[r2SCAN+U, with Eu²⁺ and U = 5 eV] monoclinic Eu2 Hf1 O4 (space group P2_1/c): energy gap Eg including the 4f states at the r2SCAN+U level = 2.12 eV